Within r2SCAN, hexagonal Ti₆SiSb₂ in P6̄2m, #189 is found to have a Fermi-level DOS including spin-orbit effects of 0.41 per eV per atom.
Within r2SCAN, rhombohedral AuNi₃Ge₆ in R3̄m, #166 is found to have a formation energy from the elements of -0.1 eV/atom.